Simulation summary

Pb4Sn3Se7 (R-3m), ε_biax = +2% in the (0001) plane, all other strains zero by MACE-MPA-0 (machine-learned potential) => energy relative to the unstrained cell 6.893 meV/atom, mean in-plane stress, positive in tension 1.822 GPa
zincite (zinc oxide), +1.5% [11-20] uniaxial strain by DFT (PBEsol) => energy relative to the unstrained cell 0.910 meV/atom, uniaxial stress, positive in tension 1.712 GPa
y-yttrium disilicate, -1% [100] uniaxial strain by DFT (PBEsol) => energy relative to the unstrained cell 0.446 meV/atom, uniaxial stress, positive in tension -1.062 GPa
Fe3Co2Ni (Cmmm), uniaxially strained by -1.5% along [010], zero transverse strain by EAM (force field) (remark: doubtful: it relaxed to a cell whose proportions differ from the given one's by over 8%) => energy relative to the unstrained cell 2.430 meV/atom, uniaxial stress, positive in tension -4.617 GPa
In2TeS (Ima2), ε_biax = +2.4% in the (001) plane, all other strains zero by PET-MAD-S 1.6 (machine-learned potential) => energy relative to the unstrained cell 5.162 meV/atom, mean in-plane stress, positive in tension 1.079 GPa
MgCd2ZnO4 (P3m1), (10-10)-plane biaxial strain: +2.4% by DFT (PBEsol) => energy relative to the unstrained cell 6.867 meV/atom, mean in-plane stress, positive in tension 3.471 GPa
CaCdO2 (P4/mmm), (001)-plane biaxial strain: +1.2% by PET-OMAD-S (machine-learned potential) => energy relative to the unstrained cell 2.701 meV/atom, mean in-plane stress, positive in tension 2.651 GPa
MgCdCu4Si2Se8 (Pm), +2% biaxial strain in the (001) plane by CHGNet 0.3.0 (machine-learned potential) => energy relative to the unstrained cell 1.931 meV/atom, mean in-plane stress, positive in tension 0.671 GPa